First-principles data

PBEsol ΔSCF on r²SCAN+rVV10 geometries gives a Zr atom (in C5H5Zr; bonded to 5 C, and to 3 O of the surface) of the adsorbed product of the step O-H* + (O)2Zr(C5H5)(NMe2)* → (O)3Zr(C5H5)* + HNMe2 (earlier: ZrCp(NMe2)3 binds at O-H and loses NMe2 as HNMe2, then the grafted group loses NMe2 as HNMe2 to another O-H) on hydroxylated monoclinic ZrO2(-111), with 4.5 bridging OH per nm² (coverage 0.75 per nm²) (remark: its lab check passed, but had no case like this; its calibration, in a metal, may not carry over; the product may have lower forms; less sure for a transition metal in a compound) an E_B(Zr 3d5/2) (adsorbate-free surface E_vac = 0, calibrated to one experimental line) of 185.60 eV.